Computed values

A neutral vacancy on the Se sublattice (next to 1 Ca and 5 La) in CaLa3Se4 in Cmmm, #65 (32-atom simulation cell) was studied in r²SCAN, where its mean radial shift ⟨Δr⟩ of the defect's first neighbours (negative if inward) equals 0.006 Å and its max. displacement of host atoms equals 0.026 Å. A neutral Cr-on-P antisite (6-fold site) in MgCr6P4 in P-6m2 (33-atom cell) was studied in PBEsol, where its mean radial shift ⟨Δr⟩ of the defect's first neighbours (negative if inward) equals 0.026 Å and its max. displacement of host atoms equals 0.061 Å. Within r²SCAN, a neutral vacancy on the Se sublattice in LiAgAl2Se4 in I-4, #82 (32-atom simulation cell) is found to have a mean radial shift ⟨Δr⟩ of the defect's first neighbours (negative if inward) of 0.009 Å and a max. displacement of host atoms of 0.617 Å. A neutral Fe vacancy (site 1 of 5) in Fe7NiB4 in Amm2 (36-atom cell) was studied in r²SCAN, where its mean radial shift ⟨Δr⟩ of the defect's first neighbours (negative if inward) equals -0.033 Å and its max. displacement of host atoms equals 0.127 Å. Within r²SCAN, a neutral Ge vacancy (5-fold site) in Sr2MgIr4Ge3 in P-4m2 (30-atom cell) is found to have a mean radial shift ⟨Δr⟩ of the defect's first neighbours (negative if inward) of -0.018 Å and a max. displacement of host atoms of 0.273 Å. A neutral Ag antisite on the Pd site (site 2 of 4) in PtPd9Ag2 in P4/mmm, #123 (24-atom simulation cell) was studied in r²SCAN (remark: doubtful: the cell, or its vacuum, may be too small for this result), where its mean radial shift ⟨Δr⟩ of the defect's first neighbours (negative if inward) equals 0.010 Å. Within r²SCAN, a neutral Mg-on-In antisite in Mg3Pd4In2 in P-3m1 (36-atom cell) is found to have a mean radial shift ⟨Δr⟩ of the defect's first neighbours (negative if inward) of -0.018 Å and a max. displacement of host atoms of 0.089 Å. A neutral vacancy on the Al sublattice in RuPtZnAl in F-43m, #216 (32-atom simulation cell) was studied in r²SCAN, where its mean radial shift ⟨Δr⟩ of the defect's first neighbours (negative if inward) equals -0.006 Å and its max. displacement of host atoms equals 0.045 Å. Within r²SCAN, a neutral vacancy on the Si sublattice in MoGeSi in P4/nmm, #129 (24-atom simulation cell) is found to have a mean radial shift ⟨Δr⟩ of the defect's first neighbours (negative if inward) of -0.028 Å and a max. displacement of host atoms of 0.096 Å. Within r²SCAN, a neutral vacancy on the Sb sublattice (site 2 of 2) in Ga3PSb2 in R3, #146 (24-atom simulation cell) is found to have a mean radial shift ⟨Δr⟩ of the defect's first neighbours (negative if inward) of -0.780 Å and a max. displacement of host atoms of 2.565 Å. A neutral Pd antisite on the Ir site in IrPd2Zn5 in I4/mmm, #139 (32-atom simulation cell) was studied in r²SCAN, where its mean radial shift ⟨Δr⟩ of the defect's first neighbours (negative if inward) equals 0.028 Å and its max. displacement of host atoms equals 0.038 Å. Within r²SCAN, a neutral vacancy on the Sr sublattice (site 2 of 2) in Sr3Al2SnO9 in P-3m1, #164 (45-atom simulation cell) is found to have a mean radial shift ⟨Δr⟩ of the defect's first neighbours (negative if inward) of 0.092 Å and a max. displacement of host atoms of 0.112 Å. A neutral Pt antisite on the Pd site (6-fold site) in Sr3PtPd8 in C2/m, #12 (36-atom simulation cell) was studied in r²SCAN, where its mean radial shift ⟨Δr⟩ of the defect's first neighbours (negative if inward) equals -0.019 Å and its max. displacement of host atoms equals 0.055 Å. Within r²SCAN, a neutral vacancy on the Nb sublattice (site 3 of 5) in TiNb14Al in P4/mmm, #123 (32-atom simulation cell) is found to have a mean radial shift ⟨Δr⟩ of the defect's first neighbours (negative if inward) of -0.120 Å and a max. displacement of host atoms of 0.121 Å. Within r²SCAN, a neutral vacancy on the Fe sublattice in FeIn2O4 in I4_1/amd, #141 (28-atom simulation cell) is found to have a mean radial shift ⟨Δr⟩ of the defect's first neighbours (negative if inward) of 0.168 Å and a max. displacement of host atoms of 0.175 Å. Within r²SCAN, a neutral Ti antisite on the W site in TiWB2 in Amm2, #38 (28-atom simulation cell) is found to have a mean radial shift ⟨Δr⟩ of the defect's first neighbours (negative if inward) of 0.001 Å and a max. displacement of host atoms of 0.025 Å. A neutral vacancy on the As sublattice in Fr3Cu3As2 in R-3m, #166 (32-atom simulation cell) was studied in r²SCAN, where its mean radial shift ⟨Δr⟩ of the defect's first neighbours (negative if inward) equals -0.130 Å and its max. displacement of host atoms equals 0.629 Å. A neutral vacancy on the Pb sublattice (next to 1 Se and 5 Te) in Pb2CdSeTe2 in C2/m, #12 (36-atom simulation cell) was studied in r²SCAN, where its mean radial shift ⟨Δr⟩ of the defect's first neighbours (negative if inward) equals 0.047 Å. A neutral In-on-Ga antisite (site 1 of 2) in InCu3Ga4O8 in Pmm2 (32-atom cell) was studied in r²SCAN, where its mean radial shift ⟨Δr⟩ of the defect's first neighbours (negative if inward) equals 0.114 Å and its max. displacement of host atoms equals 0.126 Å. A neutral vacancy on the F sublattice (site 3 of 5) in BaAgF5 in P-1, #2 (28-atom simulation cell) was studied in r²SCAN (remark: doubtful: a label or description may not fit the structure that was computed), where its mean radial shift ⟨Δr⟩ of the defect's first neighbours (negative if inward) equals 0.338 Å. Within r²SCAN, a neutral Ga antisite on the In site (site 1 of 2) in In2GaAl5N8 in Cm, #8 (32-atom simulation cell) is found to have a mean radial shift ⟨Δr⟩ of the defect's first neighbours (negative if inward) of -0.149 Å and a max. displacement of host atoms of 0.165 Å. Within r²SCAN, a neutral Pd vacancy (11-fold site) in SrCaPd4In2 in P-6m2 (32-atom cell) is found to have a mean radial shift ⟨Δr⟩ of the defect's first neighbours (negative if inward) of 0.006 Å and a max. displacement of host atoms of 0.198 Å. Within r²SCAN, a neutral Ga vacancy (site 3 of 4) in HgGa4As4S in Cm (30-atom cell) is found to have a mean radial shift ⟨Δr⟩ of the defect's first neighbours (negative if inward) of -0.209 Å and a max. displacement of host atoms of 0.255 Å. A neutral Al vacancy in Y4Au3Al in Pmm2 (32-atom cell) was studied in r²SCAN, where its mean radial shift ⟨Δr⟩ of the defect's first neighbours (negative if inward) equals -0.041 Å and its max. displacement of host atoms equals 0.151 Å. Within r²SCAN, a neutral La antisite on the Zn site (14-fold site) in La4PtZn3 in P4/mmm, #123 (32-atom simulation cell) is found to have a mean radial shift ⟨Δr⟩ of the defect's first neighbours (negative if inward) of 0.054 Å and a max. displacement of host atoms of 0.593 Å. Within r²SCAN, a neutral vacancy on the Al sublattice (site 5 of 6) in ScGaAl6N8 in Pm, #6 (32-atom simulation cell) is found to have a mean radial shift ⟨Δr⟩ of the defect's first neighbours (negative if inward) of 0.192 Å and a max. displacement of host atoms of 0.207 Å. A neutral Al antisite on the Sb site (site 1 of 3) in InAl5As3Sb3 in P3m1, #156 (36-atom simulation cell) was studied in r²SCAN, where its mean radial shift ⟨Δr⟩ of the defect's first neighbours (negative if inward) equals -0.065 Å and its max. displacement of host atoms equals 0.110 Å. Within r²SCAN, a neutral vacancy on the Hf sublattice (next to 4 Hf and 12 Zn) in ScHf3Zn8 in P3m1, #156 (36-atom simulation cell) is found to have a mean radial shift ⟨Δr⟩ of the defect's first neighbours (negative if inward) of -0.022 Å and a max. displacement of host atoms of 0.292 Å. Within r²SCAN+D3(BJ), a neutral vacancy on the Hf sublattice in HfTiSnS6 in P3m1, #156 (36-atom simulation cell) is found to have a mean radial shift ⟨Δr⟩ of the defect's first neighbours (negative if inward) of -0.004 Å and a max. displacement of host atoms of 0.119 Å. Within r²SCAN, a neutral vacancy on the N sublattice (next to 2 Mo and 4 Nb) in NbMoN2 in Pmma, #51 (32-atom simulation cell) is found to have a mean radial shift ⟨Δr⟩ of the defect's first neighbours (negative if inward) of 0.026 Å and a max. displacement of host atoms of 0.053 Å. Within r²SCAN, a neutral Mg vacancy (site 1 of 2) in Mg3La4 in Cmmm (28-atom cell) is found to have a mean radial shift ⟨Δr⟩ of the defect's first neighbours (negative if inward) of -0.088 Å and a max. displacement of host atoms of 0.252 Å. A neutral Se antisite on the Na site (site 2 of 2) in Na2BeGeSe4 in I-4, #82 (32-atom simulation cell) was studied in r²SCAN, where its mean radial shift ⟨Δr⟩ of the defect's first neighbours (negative if inward) equals -0.173 Å and its max. displacement of host atoms equals 0.200 Å.